r2SCAN predicts that Pd4CrCu11 (Ama2) (far pair) has a minimum distance between the two chromium atoms of 4.537 Å.

r2SCAN predicts that Ni8CrIn7 (Fd-3m) (far configuration) has a minimum distance between the two chromium atoms of 5.359 Å.